Computed values

## Y2CuAl (No. 225)
PET-OMat-S (machine-learned potential) results
bulk modulus K: 63 GPa

## PbSnF4 (Amm2)
PBEsol results
V/N: 17 Å^3/atom